| formula | symmetry | theory | result |
|---|---|---|---|
| Zr4GeP | P4/mcc | r²SCAN | mean Bader charge on zirconium atoms 0.80 e; mean Bader charge on germanium atoms -1.56 e; mean Bader charge on phosphorus atoms -1.65 e |
| Na2NpVO6 | C2/m | r2SCAN+U | mean Bader charge on sodium atoms 0.89 e; mean Bader charge on neptunium atoms 2.82 e; mean Bader charge on vanadium atoms 2.24 e; mean Bader charge on oxygen atoms -1.14 e |
| Pt5TlSi | P4/mmm | r²SCAN | mean Bader charge on platinum atoms -0.48 e; mean Bader charge on thallium atoms 0.71 e; mean Bader charge on silicon atoms 1.70 e |
| Li3SmTe3 | R-3 | r2SCAN+rVV10 | mean Bader charge on lithium atoms 0.88 e; mean Bader charge on samarium atoms 1.78 e; mean Bader charge on tellurium atoms -1.47 e |
| CaScAl | P6_3/mmc | r²SCAN | mean Bader charge on calcium atoms 1.22 e; mean Bader charge on scandium atoms 1.17 e; mean Bader charge on aluminum atoms -2.39 e |
| FrAl2F7 | P2/m | r²SCAN | mean Bader charge on francium atoms 0.96 e; mean Bader charge on aluminum atoms 2.65 e; mean Bader charge on fluorine atoms -0.89 e |
| SrIrGa2 | R-3m | r²SCAN | mean Bader charge on strontium atoms 1.41 e; mean Bader charge on iridium atoms -1.62 e; mean Bader charge on gallium atoms 0.11 e |
| Mn3Ni4Ge4 | Immm | r²SCAN | mean Bader charge on manganese atoms 0.84 e; mean Bader charge on nickel atoms -0.27 e; mean Bader charge on germanium atoms -0.36 e |